Computed values

| Formula | Symmetry | Case | Functional | Remark | Formation energy [eV] |
|---|---|---|---|---|---|
| YPtSb | F-43m | neutral Pt vacancy, 24-atom cell, from the pure elements | GGA-PBE | doubtful: it includes the strain energy of another functional's geometry | 1.4 |
| ordered Hg₀.₅Zn₀.₅Ga₂S₄ | #1 | V_S× defect (site 1 of 4), 28-atom cell, from the pure elements | GGA-PBE | - | 2.5 |
| ordered Hf₀.₅Zr₀.₅O₂ | #115 | V_Hf× defect, 24-atom cell, from the pure elements | MACE-MPA-0 (machine-learned potential) | - | 15.9 |
| CaBe₂Ge₂ | #129 | V_Be× defect (4-fold site), 30-atom cell, from the pure elements | GGA-PBEsol | - | 0.9 |
| Zr₃Cu₂Zn | #227 | Cu_Zr× defect, 24-atom cell, from the pure elements | GGA-PBE | doubtful: it includes the strain energy of another functional's geometry | 0.3 |
| HfZrSnSe₆ | - | V_Hf× defect in a sheet, 36-atom cell, from the pure elements | SevenNet-0 (machine-learned potential) | - | 5.8 |
| Ge₂SbAsTe₅ | #156 | V_Te× defect (next to 3 Sb), 36-atom cell, from the pure elements | rev-vdW-DF2 | - | 1.5 |
| Hf2S3Se | P3m1 | neutral Se vacancy, 24-atom cell, from the pure elements | PBE+D3(BJ) | - | 3.7 |
| Si₆Ge₅Sn | #1 | V_Si× defect (site 3 of 6), 24-atom cell, from the pure elements | GGA-PBE | doubtful | 1.8 |
| willemite-II Si₃N₄ | - | Liᵢ× defect, 28-atom cell, N-rich | GGA-PBE | doubtful: it includes the strain energy of another functional's geometry | 4.7 |
| SnGe5 | P3m1 | neutral Sn vacancy, 24-atom cell, Ge-rich | GGA-PBE | - | 2.2 |
| B2 NiAl | Pm-3m | neutral Ni vacancy, 32-atom cell, Al-rich | r²SCAN | - | -0.2 |
| SnSSe | - | Se_S× defect (site 2 of 3) in a sheet, 27-atom cell, from the pure elements | PET-OMat-S (machine-learned potential) | - | 0.0 |
| Ti3CN2 | P-3m1 | neutral Ti vacancy (next to 6 N), 24-atom cell, from the pure elements | r²SCAN | - | 4.1 |
| ScNbInC | P63mc | neutral Nb vacancy, 32-atom cell, from the pure elements | MACE-MPA-0 (machine-learned potential) | - | 3.6 |
| ordered Ta₀.₅Nb₀.₅C | #123 | V_Ta× defect, 32-atom cell, from the pure elements | GGA-PBE | doubtful: it includes the strain energy of another functional's geometry | 4.4 |
| TiIrO₄ | #65 | Hᵢ× defect, 24-atom cell, from the pure elements | r²SCAN | - | -0.5 |
| Pd2Si | P31m | neutral Pd-on-Si antisite (site 2 of 2), 27-atom cell, Si-rich | GGA-PBE | doubtful: it includes the strain energy of another functional's geometry | 5.3 |
| Sc₄Ir₇Si₆ | #229 | V_Sc× defect, 34-atom cell, from the pure elements | GGA-PBEsol | - | 4.6 |
| PbS₂ | #140 | V_Pb× defect, 24-atom cell, S-rich | GGA-PBEsol | - | 0.7 |
| Y₂InN₃ | #164 | Y_In× defect, 24-atom cell, from the pure elements | GGA-PBEsol | - | -3.7 |
| ordered CdSe₀.₄Te₀.₆ | #8 | Se_Te× defect (site 2 of 3), 30-atom cell, from the pure elements | LDA | doubtful: it includes the strain energy of another functional's geometry | -0.4 |
| ordered InP₀.₇₅Sb₀.₂₅ | #215 | V_In× defect, 32-atom cell, from the pure elements | SevenNet-l3i5 (machine-learned potential) | - | 1.9 |
| HfTiMo2Si4 | C2/m | neutral Ti-on-Mo antisite, 32-atom cell, from the pure elements | GGA-PBEsol | - | -0.4 |